Simulation summary

rubidium zinc phosphide (RbZn4P3) [#123] by r2SCAN => ε(0) 21.3
barium copper tin selenide (BaCu2SnSe4) [#40] by r2SCAN and r2SCAN+rVV10 => ε(0) 12.3